DFT results

r2SCAN with HSE06 band edges gives V(S) in Cu2 S2 Se1 Si1 [Imm2, no. 44] (growth conditions most conducive to defect formation) a formation energy with Fermi level at valence band top (charge 0) of 1.61 eV, a formation energy with Fermi level at valence band top (charge -1) of 2.96 eV and a formation energy with Fermi level at valence band top (charge -2) of 4.84 eV.

r2SCAN with HSE06 band edges gives V(Si) in Ag1 Cu1 Hg1 Se4 Si1 [I-4, no. 82] (growth conditions most conducive to defect formation) (remark: further charges may be stable) a formation energy with Fermi level at valence band top (charge +2) of 1.80 eV, a formation energy with Fermi level at valence band top (charge +1) of 2.35 eV, a formation energy with Fermi level at valence band top (charge 0) of 2.34 eV, a formation energy with Fermi level at valence band top (charge -2) of 3.80 eV, a formation energy with Fermi level at valence band top (charge -3) of 5.00 eV and a formation energy with Fermi level at valence band top (charge -4) of 6.49 eV.